With DD-RSH-CAM, we obtain for neutral Zn_Sn in SnZnSiO5 [Amm2] (48 atoms/cell) a M_tot per cell of 2 μ_B and a largest atomic spin magnetic moment of 0.644 μ_B.
Calculations on neutral Vac_Mg in Mg2GeO4 [Fddd] (28 atoms/cell) with PBEsol yield a M_tot per cell of 2 μ_B and a largest atomic spin magnetic moment of 0.230 μ_B.
Calculations on Cr_Ir in rutile IrO2 (1 of 8 replaced) with HSEsol (remark: doubtful) yield a M_tot per cell of 0.927 μ_B and a largest atomic spin magnetic moment of 0.739 μ_B.
With BEEF-vdW, we obtain for Eu_Gd in VGdO4 [I41/amd] (1 of 6 replaced) a M_tot per cell of 41 μ_B and a largest atomic spin magnetic moment of 6.759 μ_B.
Calculations on Bi_Te (6-fold site) in La2Te3MoO12 [Pnma] (1 of 12 replaced) with PBEsol yield a M_tot per cell of 1 μ_B and a largest atomic spin magnetic moment of 0.243 μ_B.
Calculations on Bi_Se in WSSe [P-6m2] (12.5% Bi substitution) with r2SCAN+D3(BJ) (remark: doubtful: the moment doesn't fit the electron count, so bands are partly filled on this k-mesh) yield a M_tot per cell of 0.750 μ_B and a largest atomic spin magnetic moment of 0.114 μ_B.
With SCAN, we obtain for Co_Si in C40 CrSi2 [P6222] (1 of 18 replaced) a M_tot per cell of 4.999 μ_B and a largest atomic spin magnetic moment of 1.383 μ_B.
With PBEsol, we obtain for Cd_Al in NbTiAlO6 [Cc] (1 of 4 replaced) a M_tot per cell of 1 μ_B and a largest atomic spin magnetic moment of 0.529 μ_B.
Calculations on Cl_F (site 3 of 4) in VNaF4 [P21/c] (1 of 32 replaced) with PBEsol yield a M_tot per cell of 16 μ_B and a largest atomic spin magnetic moment of 1.610 μ_B.
Calculations on a neutral Al vacancy in Mn4AlSnC2 [P-6m2] (32-atom cell) with r2SCAN+rVV10 (remark: not the ground state; doubtful) yield a M_tot per cell of 40.38 μ_B.
Calculations on S_Cl in NbCl2BrI [Immm] (1 of 12 replaced) with EV93 yield a M_tot per cell of 1 μ_B and a largest atomic spin magnetic moment of 0.562 μ_B.
With r2SCAN+D3(BJ), we obtain for neutral Vac_H (site 1 of 2) in H3CuZnO3Cl [P21/m] (36 atoms/cell) a M_tot per cell of 3 μ_B and a largest atomic spin magnetic moment of 0.691 μ_B.
With BEEF-vdW, we obtain for Co_Ni in NiRb3O2 [P42/mnm] (1 of 4 replaced) a M_tot per cell of 5 μ_B and a largest atomic spin magnetic moment of 1.751 μ_B.
Calculations on Cr_Ge in kesterite-type ZnCu2GeTe4 (1 of 4 replaced) with r2SCAN (remark: doubtful: the moment doesn't fit the electron count, so bands are partly filled on this k-mesh) yield a M_tot per cell of 2.218 μ_B and a largest atomic spin magnetic moment of 3.336 μ_B.
Calculations on neutral Vac_Sn in SnMg2SiN4 [P2221] (32 atoms/cell) with r2SCAN (remark: doubtful: two programs disagree under PBEsol) yield a M_tot per cell of 4 μ_B.
Calculations on Al substituting for Co (site 2 of 2) in Co2B2O5 [P-1] (1 in 8) with PBEsol yield a M_tot per cell of 20 μ_B and a largest atomic spin magnetic moment of 2.473 μ_B.
With PBEsol, we obtain for a neutral Hf vacancy (8-fold site) in Hf3Ru4Fe [P4/mmm] (32-atom cell) (remark: doubtful) a M_tot per cell of 16.32 μ_B.
Calculations on Co_Zn in zinc-blende ZnS [F-43m] (25% Co substitution) with HSE06 yield a M_tot per cell of 3 μ_B and a largest atomic spin magnetic moment of 2.596 μ_B.
Calculations on Mn_Mo (site 2 of 2) in beta-MoMgO4 (1 of 4 replaced) with PBEsol yield a M_tot per cell of 1 μ_B and a largest atomic spin magnetic moment of 0.688 μ_B.
Calculations on Pb_Bi in BiCu2O4 [C2/c] (1 of 4 replaced) with PBEsol (remark: doubtful: two programs disagree under PBEsol) yield a M_tot per cell of 0.000 μ_B.
With r2SCAN, we obtain for Pb_In in wurtzite InAs [P63mc] (1 of 24 replaced) (remark: doubtful) a M_tot per cell of 0.250 μ_B and a largest atomic spin magnetic moment of 0.030 μ_B.
With BEEF-vdW, we obtain for Ta_Ti in Pt4Ti2HfSb4 [I-42m] (1 of 8 replaced) (remark: doubtful) a M_tot per cell of 0.464 μ_B and a largest atomic spin magnetic moment of 0.110 μ_B.
With PBEsol+SOC, we obtain for neutral Vac_O (site 3 of 4) in NpNaCO5 [Pmn21] (32 atoms/cell) (remark: doubtful: the moment doesn't fit the electron count, so bands are partly filled on this k-mesh) a M_tot per cell of 8.754 μ_B, a largest atomic spin magnetic moment of 3.171 μ_B and a maximum on-site orbital magnetic moment (absolute value) of 3.519 μ_B.
Calculations on As_Se (2-fold site) in ZnNa2Ge2Se6 [Fmmm] (1 of 24 replaced) with PBEsol yield a M_tot per cell of 1 μ_B and a largest atomic spin magnetic moment of 0.362 μ_B.